Hf$_7$RuO$_{16}$ (space group P1)
functional: DFT-r2SCAN
ΔE$_f$: -3.4 eV/atom